First-principles data

DFT-HSE06 gives ZrTiPd (P4/nmm) (-1.6% biaxial strain in the (001) plane) a calculated energy band gap of 0.00 eV.
v2-sregTM gives WTiSiGe (Pmm2) a calculated energy band gap of 0.00 eV.
DFT-HSE06 gives OsPdAs (F-43m) a calculated energy band gap of 0.00 eV.
HSEsol gives ordered AlAs0.2Sb0.8 (R3m) (at 1.5 GPa) a calculated energy band gap of 1.20 eV.
DFT-r2SCAN gives KNaCd2BiAs (Imm2) (remark: doubtful: the gap is so narrow that the bands may be crossed or inverted) a calculated energy band gap of 0.13 eV.
DFT-HSE06 gives Ir8CoRu (P4/m) a calculated energy band gap of 0.00 eV.
DD-RSH-CAM gives Ba2OS (R-3m) a calculated energy band gap of 3.78 eV.
DFT-HSE06 predicts that ordered Ga0.25Al0.5In0.25P0.25As0.75 (Pm) has a calculated energy band gap of 1.79 eV.
DFT-r2SCAN gives Zn2SnSe2S2 (C2) a calculated energy band gap of 1.73 eV.
DFT-HSE06 predicts that Sr2AgAs (R-3m) (on the lattice of Sr2AgP) has a calculated energy band gap of 0.87 eV.
DFT-HSE06 predicts that tetragonal GeO2 (+2% uniaxial strain along [001], other dimensions held) has a calculated energy band gap of 3.30 eV. In experiments on unstrained GeO2 (rutile, P42/mnm), the band gap is 4.68 eV.
DFT-PBEsol predicts that Cu2HfS3 (C2/m) has a calculated energy band gap of 0.50 eV.
DFT (LDA) gives PbB2Se3S (C2) a calculated energy band gap of 1.67 eV.
DFT-HSE06 gives ScAuO2 (P6_3/mmc) (-1% biaxial strain in the (0001) plane) a calculated energy band gap of 2.94 eV.
DFT-HSE06 gives H-phase Ti2AlN (+0.5% biaxial strain in the (0001) plane) a calculated energy band gap of 0.00 eV. In experiments on unstrained Ti2AlN (MAX phase, P63/mmc), the band gap is 0 eV (a metal, no gap).
WC gives V3Mo2 (R-3m) (-0.75% uniaxial strain along [0001]) a calculated energy band gap of 0.00 eV.
DFT-PBEsol predicts that 2H-SiC (P6_3mc) (+1.5% shear strain between [1-100] and [11-20]) has a calculated energy band gap of 2.06 eV. As measured, unstrained SiC (2H, P63mc) has a band gap of 3.33 eV (indirect, exciton gap).
MS2 gives RbTaO3 (Cmmm) (on the lattice of KTaO3) a calculated energy band gap of 2.34 eV.
DFT-r2SCAN gives Co5Al4Ge (P4/mmm) (+1% uniaxial strain along [001], other dimensions held) a calculated energy band gap of 0.00 eV.
DFT (LDA) gives BiSbTe3 (P2/m) a calculated energy band gap of 0.00 eV.
DFT-HSE06 predicts that CaLaIn4 (Imm2) (-2% uniaxial strain along [100]) has a calculated energy band gap of 0.00 eV.
DFT-HSE06 gives AlB2As3 (I-4m2) (at 5 GPa) a calculated energy band gap of 1.26 eV.
DFT-HSE06 gives NbW4Mo (C2/m) (-1.5% uniaxial strain along [010]) a calculated energy band gap of 0.00 eV.
DFT-r2SCAN predicts that MgCN2 (R-3m) has a calculated energy band gap of 4.25 eV.